{"formula": "Q³ α-cristobalite SiO2(101) surface (4.9 SiOH nm⁻²)", "case": "band of the symmetric Si-O stretch of O bonded to two Si (mixed with the motion of the slab's own bonds; one mode per cell) at the reacting site after the step O-H* + SiPh(OMe)3 → O-SiPh(OMe)2* + MeOH, simulation cell of 1.6 nm²", "xc": "DFT (PBEsol)", "remark": "not checked against measurements; another conformer than in r2SCAN+rVV10; the product may have lower forms; less sure, as it couples to atoms that were held", "IR intensity per cell with the field normal to the surface [km/mol]": 2.3}
{"formula": "amorphous HfO2 with 6.7 OH per nm²", "case": "reaction O-AlMe2* + H2O → O-AlMe(OH)* + CH4 (co-reactant's ligand exchange; following O-H* + AlMe3 → O-AlMe2* + CH4; the grafted Al is bonded to one O and one OH of the surface), 1.19 nm² cell", "xc": "transition-state theory on HSE06-D3(BJ)//r2SCAN+rVV10", "remark": "r2SCAN+rVV10 missed its lab check on barriers; a higher saddle may lie on the way; one patch of a glass that a learned potential made; the barrier may be largely the molecule's release from another site", "common logarithm of the barrier-crossing frequency per free site, in s⁻¹, from the gas at 1 Torr and 100 °C": -2.2, "common logarithm of the barrier-crossing frequency per free site, in s⁻¹, from the gas at 1 Torr and 200 °C": -1.4, "common logarithm of the barrier-crossing frequency per free site, in s⁻¹, from the gas at 1 Torr and 300 °C": -0.9, "common logarithm of the barrier-crossing frequency per free site, in s⁻¹, from the gas at 1 Torr and 400 °C": -0.5, "log10 k_ads→TS (k in s⁻¹) at 100 °C": 0.7, "log10 k_ads→TS (k in s⁻¹) at 200 °C": 3.3}
{"formula": "oxygen vacancy with incorporated chlorine near the interface between amorphous HfO2 and the amorphous InGaZnO4 beneath it", "case": "a-HfO2 side of interface 1, d = 0.0 Å", "xc": "r2SCAN meta-GGA", "remark": "one site in one model; includes a wider rearrangement of the stack; not checked against measurements", "E_bind of Cl (isolated-atom reference, positive = stable against loss of the atom), same charge +1 with and without the atom [eV]": 6.03}
{"formula": "hydroxylated monoclinic ZrO2(-111) surface (4.5 bridging OH/nm²)", "case": "adsorbed product of the step O-H* + ZrBr4 → O-ZrBr3* + HBr, adsorbed at an areal density of 0.75/nm²", "xc": "r2SCAN on r2SCAN+rVV10 geometries", "remark": "the product may have lower forms", "E_vac(with adsorbate) − E_vac(without adsorbate) [eV]": 1.06}
{"formula": "rearranged form of bare β-Si3N4(0001), after replacing 0.7 N per nm² by 3 Br each", "case": "reaction N(surface) + 3 HBr(g) → 3 Br(surface) + NH3(g), 1.50 nm² cell", "xc": "RPBE//r2SCAN+rVV10", "remark": "not checked against measurements; a rebuilt layer, which a real surface needn't reach; its edge-sharing tetrahedra may be unusually reactive", "mean energy change of the reaction on going from zero to this coverage [eV]": -5.05}
{"formula": "bare p(2×2) buckled-dimer (100) surface of germanium modified by adding 6.3 HCl per square nanometer", "case": "recoil ejection of Cl from the surface, outward normal impulse on an outermost chlorine atom bound to 1 surface germanium atom, 1.28 nm² simulation cell at 0 K", "xc": "r2SCAN meta-GGA", "remark": "this method missed its lab check on differences between elements' cohesive energies", "ΔE for removal of neutral Cl to infinity (all atoms frozen) [eV]": 3.79}
{"formula": "hydrogen-passivated Si(100)-2×1 surface with one H bonded to each dimer Si atom", "case": "reaction Si-H* + ZrI4 → Si-ZrI3* + HI (ligand exchange on a hydrogen-ended surface), simulation cell of area 1.18 nm²", "xc": "RPBE//r2SCAN+rVV10", "remark": "not checked against measurements", "E_ads before reaction (negative = bound) [eV]": 0.36, "reaction energy with reactants and products at infinite separation [eV]": 1.83, "E(adsorbed products before desorption) − E(separated reactants) [eV]": 2.38, "ΔE for desorption of the volatile product [eV]": -0.55}
{"formula": "chlorine transfer from cyclo[CH(SiCl2)CHCHCHCH]* to the mixed Si–Ti-terminated C54-TiSi2(131) surface (axes a < b < c), giving cyclo[CH(SiCl)CHCHCHCH]* + Cl*", "xc": "RPBE//rev-vdW-DF2", "remark": "the saddle has no imaginary mode on a rigid slab; the barrier may be too low, as DFT didn't follow the whole path", "reaction barrier measured from the adsorbed reactant [eV]": 0.11}
{"formula": "shorted capacitor of tetragonal (P42/nmc) ZrO2 (100) between O-ended IrO2(100) electrodes", "case": "8 cation planes thick, clamped to the polar phase's lattice, pseudocubic indices, fourfold axis in the plane along the polar phase's long axis, rutile IrO2 strained to fit the film, single domain", "xc": "PBEsol on r2SCAN+rVV10 geometries", "remark": "not checked against measurements; an electrode reconstructed in the reference capacitor; an interface reacted in the reference capacitor; the film didn't stay polar in the reference capacitor", "energy relative to the same capacitor with a film that started polar [meV per formula unit]": -1}
{"formula": "clean Ru(0001) surface", "case": "band of the antisymmetric C-H stretch of CH3 bonded to three Ru (2 modes per cell) at the reacting site after the step NMe2* → NMe* + CH3* (earlier: NMe2 is adsorbed alone), simulation cell of 1.0 nm²", "xc": "r2SCAN+rVV10", "remark": "such values missed their lab check in r2SCAN+rVV10; the product may have lower forms", "ω_harm (lowest mode of the band) [cm^-1]": 2836, "harmonic frequency ω of the band's highest-frequency mode [cm^-1]": 2851}
{"formula": "bare TiN film surface, (100) orientation", "case": "reaction SiCl4 → SiCl3* + Cl* (dissociative adsorption), surface supercell of 1.16 nm²", "xc": "RPBE//r2SCAN+rVV10", "remark": "r2SCAN+rVV10 missed its lab check on barriers", "activation barrier from the adsorbed state [eV]": 0.14, "ΔE‡ measured from the infinitely separated reactants [eV]": -0.10, "activation energy for the back reaction [eV]": 0.47}
{"formula": "amorphous In-Ga-Zn oxide (In:Ga:Zn = 2:3:1)", "case": "O atom (bonded to 1 In and 2 Ga; 3.21 Å from the defect) at an O vacancy (charge +2; the missing O was bonded to 2 Ga and 1 Zn; nearest metals Ga at 2.0 Å, Zn at 2.1 Å, Zn at 2.7 Å, Ga at 3.2 Å and Ga at 3.2 Å)", "xc": "LAK on r2SCAN geometries", "remark": "such values missed their lab check; a learned potential made the glass; includes a lasting rearrangement of the glass", "¹⁷O quadrupolar coupling constant C_Q [MHz]": 5.41}
{"formula": "polar Pca2₁ phase of ZrO2 with 6.25 cat.% Ga and compensating vacancies on 1.56% of O sites", "case": "(111) thin film, in-plane biaxial strain -1%, one Zr30Ga2O63 quasirandom supercell, homogeneous ferroelectric switching along the polar/spacer layer-exchange path", "xc": "r2SCAN meta-GGA", "remark": "the same calculation in r2SCAN+rVV10 missed its lab check; the polar phase is strongly distorted; real films switch at far lower fields", "forward intrinsic coercive field (maximum-slope estimate from the switching path) [MV/cm]": 4.9, "backward-switching intrinsic Ec, from the steepest gradient of the energy–polarization path [MV/cm]": 2.1}
{"formula": "rutile SnO2", "sg": "P42/mnm", "case": "Cr on Sn's site, charge +1, spin 1/2, about D2h symmetry, nucleus: O with 1 Cr at 1.90 Å and 2 Sn at 2.12 to 2.14 Å, 1.9 Å from the atom with the most spin, mean of 4 alike", "xc": "PBEsol on HSE06 geometries", "remark": "the ground state is unsure", "isotropic hyperfine parameter a for ¹⁷O [MHz]": 2.43, "anisotropic ¹⁷O hyperfine coupling constant b (A∥ = a + 2b) [MHz]": 5.49, "electric quadrupole interaction constant eQV_zz/h of O-17 [MHz]": 3.54, "Voronoi atomic spin population ρ [electrons]": -0.021}
{"formula": "O vacancy near the interface of nitrided SiO2 on 4H-SiC(11-20)", "case": "5.3 Å from interface 1 in a-SiO2, coordinated by 2 Si", "xc": "HSE06 hybrid DFT", "remark": "one site in one model; a metastable level; this method missed its lab check; includes rebonding", "Franck–Condon level for +2 → +1 above the valence band top of 4H-SiC [eV]": 3.74, "structural relaxation energy after vertical charging, q = +2 to q = +1 [eV]": 3.62, "mass-weighted distortion ΔQ (+2/+1) [amu^½ Å]": 5.5}
{"formula": "bare Ir(111) surface", "case": "ordered monolayer of the carboxylic acid C12H24O3 (R-COOH → RCOO* + ½ H2, R = 11-hydroxyundecyl), 5.24 molecules/nm², 1 per cell", "xc": "rev-vdW-DF2", "remark": "not checked against measurements; a thicker slab probably binds a little more strongly", "reaction energy per molecule relative to the uncoated surface and gas-phase molecules (negative = favorable) [eV]": -1.61, "ΔE_rxn per unit area (vs uncoated surface + gas, negative if exothermic) [eV/nm²]": -8.5}
{"formula": "antipolar orthorhombic ZrO2 (Pbca) with 6.25 cat.% La, 6.25 cat.% Sc and charge-compensating oxygen vacancies (3.12% of O sites)", "case": "unstressed, disorder represented by a single Zr28La2Sc2O62 quasirandom cell", "xc": "DFT-LDA", "remark": "not checked against measurements", "shortest axis of the pseudocubic unit cell [Å]": 5.004, "intermediate pseudo-cubic cell parameter [Å]": 5.079, "length of the longest pseudocubic cell edge [Å]": 5.222}
{"formula": "α-aluminum(III) oxide", "sg": "R-3c", "case": "O vacancy neighboring a La atom occupying an Al lattice site (V_{O}–La_{Al}), total magnetic moment 0 μB for q = +2 and 1 μB for q = +1, metastable configuration at q = +1", "xc": "HSE06 hybrid DFT", "remark": "such barriers missed their lab check, and real ones can be far lower", "Marcus barrier for electron capture in charge state +2 [eV]": 0.91, "classical barrier for hole capture at charge state +1 (configuration-coordinate diagram) [eV]": 1.60, "Eb (Marcus), hole capture, q = +1 [eV]": 1.47}
{"formula": "hexagonal La2O3(0001) hydroxylated to 10.0 OH groups/nm²", "case": "N atom (in C4H12N2Ti; bonded to 2 C and Ti; accepting an H bond from O; one of 2 alike) of the adsorbed product of the step O-H* + O-Ti(NMe2)3* → (O)2Ti(NMe2)2* + HNMe2 (earlier: Ti(NMe2)4 binds at O-H and loses NMe2 as HNMe2), adsorbed at an areal density of 0.83/nm²", "xc": "PBEsol ΔSCF on r2SCAN+rVV10 geometries", "remark": "its lab check passed, but had no case like this; one of several forms of this termination; the surface is metastable, as it has a lower form; the product may have lower forms; a little less sure, as it converged slowly", "binding energy Eb of the nitrogen 1s level with respect to the vacuum level of the surface without adsorbates (calibrated to one measured line) [eV]": 401.68}
{"formula": "amorphous phase of In-Ga-Zn-O with 5:1:6 cation stoichiometry", "case": "O atom (bonded to 1 In and 3 Zn at 1.96 to 2.25 Å), pristine structure from quench run 5", "xc": "HSE06 on r2SCAN geometries", "remark": "such values missed their lab check; a learned potential made the glass", "¹⁷O quadrupolar coupling constant C_Q [MHz]": -2.82}
{"formula": "bare tetragonal SrTiO3(001), SrO-ended", "case": "ordered monolayer of the thiol C8H18S (R-SH → RS* + H*, R = octyl, H* on a surface anion), 3.3 molecules per nm², 1 per cell", "xc": "BEEF-vdW on rev-vdW-DF2 geometries", "remark": "this kind of calculation missed its lab check; such changes were mostly too negative", "vacuum level shift ΔE_vac on coating, excluding band bending [eV]": 2.53}
{"formula": "free-standing Hf0.5Zr0.5O2 slab (parent phase: tetragonal P42/nmc, orientation: (101), cation layers: 6)", "case": "indexed on a 3.6 × 3.6 × 5.2 Å cell, Hf and Zr in alternate planes, bare, doped with 1 Ce for Hf per 45 Å² cell, dopants in the outermost cation layer", "xc": "r2SCAN+rVV10", "remark": "not checked against measurements", "E_sol per Ce (fluorite CeO2 → monoclinic HfO2) [eV per Ce]": -0.826, "change in vacuum-level offset upon doping (face nearer the dopants minus far face) [eV]": -0.37}
{"formula": "amorphous phase of In-Ga-Zn-O with 1:3:2 cation stoichiometry", "case": "Ga atom (neighbours O at 1.82, 1.84, 1.84 and 1.86 Å; nearest metal Ga at 2.94 Å), pristine structure from quench run 8", "xc": "r2SCAN ΔSCF", "remark": "not checked against measurements; a learned potential made the glass", "Ga 2p core-level shift (CLS) from the mean Ga binding energy in the pristine film [eV]": -0.28}
{"formula": "reaction Si2Cl6* → 2 SiCl3* on Co/Si-terminated CoSi(100) precovered with 1.9 (EtCp) per nm²", "case": "A = 1.56 nm²", "xc": "RPBE//rev-vdW-DF2", "remark": "the barrier may be far too high, as the top wasn't joined to the reactant; no saddle, as the path falls straight to the products; the reactant is unbound in this method, so this means little", "Ea along the proposed path (from the adsorbed reactant) [eV]": 1.57}
{"formula": "orthorhombic diantimony triselenide", "sg": "Pnma", "case": "Al atom occupying a Sb lattice site (Al_{Sb}), 4c Wyckoff site, 5 Se neighbors, mean distance 2.84 Å", "xc": "r2SCAN+rVV10", "Bader charge on Al for defect charge state q = 0 [e]": 2.21}
{"formula": "amorphous phase of In-Ga-Zn-O with 3:1:2 cation stoichiometry", "case": "O atom (neighbours Ga at 1.82 Å (which has 4 O), Zn at 2.00 Å (3 O), In at 2.11 Å (5 O), Zn at 2.24 Å (6 O); 2.41 Å from the defect) at an O vacancy holding one H (charge -1; as H on metal; the missing O was bonded to 1 In and 2 Zn; nearest metals Zn at 1.8 Å, In at 1.9 Å, Zn at 1.9 Å, In at 3.1 Å and Ga at 3.5 Å)", "xc": "LAK on r2SCAN geometries", "remark": "such values missed their lab check; a learned potential made the glass; it may ionize in a larger cell; metals trap two of the electrons, and in HSE06 such forms are almost never as stable as charge +1; the sign means little, as η is near 1", "¹⁷O quadrupolar coupling constant C_Q [MHz]": 2.05, "asymmetry parameter η of the electric field gradient tensor": 0.90}
{"formula": "an N dangling bond (backed by two Ga and one Al) with added F near the interface of SiO2 on the polar faces of Al0.25Ga0.75N", "case": "1.1 Å into the Al0.25Ga0.75N from interface 2, the N face, (000-1), of Al0.25Ga0.75N against SiO2", "xc": "HISS", "remark": "one site in one model; shallow levels aren't counted; a lower structure may be missing; the passivant doesn't stay bonded at the defect; the defect moves or rebonds away from this site", "equilibrium charge state with EF = E_VBM of Al0.25Ga0.75N [e]": 0.00, "q(EF = E_CBM), Al0.25Ga0.75N [e]": -2}
{"formula": "hydrogenated amorphous silicon-carbon alloy (a-SiC:H) with 42 at.% H (model composition Si40C44H60)", "case": "reaction Si-H + HBr → Si-Br + H2 of one molecule with one Si-H bond, at one 1.5 Å bond picked for a low transition state, with the attacked Si bonded to 1 H and 3 C, and the leaving H to 1 Si, in the product", "xc": "r2SCAN+rVV10", "remark": "the glass is a bond-switching model", "r(Si_attacked–Br_molecule) [Å]": 2.29}
{"formula": "a single C adatom on monolayer WS2", "xc": "transition-state theory on r2SCAN+rVV10", "remark": "this method missed its lab check on barriers; assumes that the spin changes freely along the path", "rate constant k_hop(25 °C) per path, easiest direction [s⁻¹]": 0.47, "rate constant k_hop(100 °C) per path, easiest direction [s⁻¹]": 170, "rate constant k_hop(250 °C) per path, easiest direction [s⁻¹]": 140000, "rate constant k_hop(400 °C) per path, easiest direction [s⁻¹]": 5.8e+06}
{"formula": "amorphous phase of In-Ga-Zn-O with 2:1:3 cation stoichiometry", "case": "random atom, defect-free", "xc": "LAK ΔSCF on r2SCAN geometries", "remark": "not checked against measurements; a learned potential made the glass", "mean shift in O 1s core-electron binding energy (ΔCEBE) across 56 sites, measured from the oxygen average in the defect-free film [eV]": 0.02, "O 1s core-level binding energy shift relative to the O average in the defect-free film (minimum over 56 sites) [eV]": -1.17, "O 1s chemical shift with respect to the average O 1s binding energy in the defect-free film, highest of 56 sites [eV]": 0.83, "O 1s ΔBE spread (1σ over 56 sites) [eV]": 0.41, "average O 1s binding energy of the 3 sites bonded to 1 Ga and 2 Zn minus the average for O in the defect-free film [eV]": -0.05, "average O 1s binding energy of the 3 sites bonded to 1 Ga and 3 Zn minus the average for O in the defect-free film [eV]": 0.38}
{"formula": "cubic BN (F-43m) with C on 6.25% of the N sites (5.3×10²¹ cm⁻³)", "case": "periodic array of neutral dopants, at the undoped r2SCAN lattice, no spin-orbit coupling", "xc": "LAK on r2SCAN geometries", "remark": "the same calculation in HSE06 missed its lab check; the mass is rough, as the band is strongly mixed", "optical effective mass of holes m*_opt [mₑ]": 0.779, "ωp (unscreened) [eV]": 3.07}
{"formula": "zinc telluride", "case": "Fe atom occupying a Zn lattice site (Fe_{Zn}), 1×10^20 uncharged defects per cm³, each with 4 unpaired electrons", "xc": "r2SCAN + T-matrix and Boltzmann transport", "remark": "this method missed its lab check; leaves out scattering by the defect's spin or reorientation", "lattice thermal conductivity κL at 300 K for a boundary mean free path of 20 nm [W m⁻¹ K⁻¹]": 2.96, "lattice thermal conductivity κL at 300 K for a boundary mean free path of 100 nm [W m⁻¹ K⁻¹]": 6.34, "lattice thermal conductivity κL at 300 K for a boundary mean free path of 1000 nm [W m⁻¹ K⁻¹]": 12.3}